rhombohedral In₇As₂Sb₅ (space group R3m) | revPBE0 | calculated energy gap: 0.4 eV
monoclinic BaCaC₄N₄S₄ (space group C2) | DSH | calculated energy gap: 6.2 eV
monoclinic MgZn₂Se₂Te (space group Cm) | HISS | calculated energy gap: 1.8 eV
cubic MgHf₃P₄ (space group Pm3̄m) | HISS | calculated energy gap: 0.0 eV
cubic calcium fluoride (space group Fm3̄m) | GW (G0W0 from r2SCAN) | calculated energy gap: 10.8 eV [experiment: band gap 12.1 eV]
monoclinic Cd₄Hg₂S₃TeSe₂ (space group Cm), -3.6% (001) biaxial strain | PBEsol+D3(BJ) | calculated energy gap: 0.0 eV
tetragonal In₂CdF₄ (space group I4/mmm), +2.4% (001) biaxial strain | PBEsol0 | calculated energy gap: 2.0 eV
monoclinic Sn₂S₃Se (space group C2/m) | HSE06+D3(BJ) | calculated energy gap: 1.4 eV
rhombohedral In₃Ga₄P₇ (space group R3m), at the lattice parameters of In₃Ga₄As₇ | HSE06 | calculated energy gap: 1.0 eV
tetragonal Li₆BiSb (space group P4/mmm) | ωB97X | calculated energy gap: 4.2 eV
trigonal Cd₂Zn₄S₃Se₃ (space group P3m1), -0.5% (101̄0) biaxial strain | HSE06 | calculated energy gap: 1.7 eV
rhombohedral CdInSbS (space group R3m) | r2SCAN | calculated energy gap: 0.0 eV
monoclinic Hg₂ZnSe₃ (space group Cm) | rVV10 | calculated energy gap: 0.0 eV
trigonal AlGaN₂ (space group P3m1), (4,4) superlattice | DD-RSH-CAM | calculated energy gap: 4.5 eV
trigonal Zr₄SSe₇ (space group P3m1) | HSE06+D3(BJ) | calculated energy gap: 1.0 eV
monoclinic Ta₃Nb₃As₃Sb₂P (space group C2) | r2SCAN | calculated energy gap: 0.0 eV